* reaction SiH3Cl* → SiH2Cl* + H* on Si-terminated PtSi(011) (axes b < a < c) precovered with 3.8 CH3 per nm², 1.58 nm² cell: harmonic transition-state theory on optB88-vdW//rev-vdW-DF2 (remark: the same calculation in rev-vdW-DF2 missed its lab check on clean surfaces' barriers; any barrier to entering the layer is left out) log10 of the unblocked reaction probability per gas-surface encounter at 300 °C (no blocking by the layer) -2.0
* the gas-phase oxygen transfer Ru(cymene) + N2O → RuO(cymene) + N2, cymene: p-cymene: PBE0-D3(BJ)//ωB97X-D3(BJ) (ωB97X-V for some structures) (remark: the same calculation in ωB97M-V missed its lab check on activation energies; a far lower saddle may exist) TS enthalpy at 298 K vs. separated reactants (triplet path, step 1 of 2) -29.3 kJ mol⁻¹